TiSiC₂ in P-4m2, no. 115 was studied in BLYP, where its energy of formation equals -0.20 eV per atom. ZrWAlC in P-6m2, no. 187 was studied in revPBE, where its volume equals 15.3 Å³ per atom.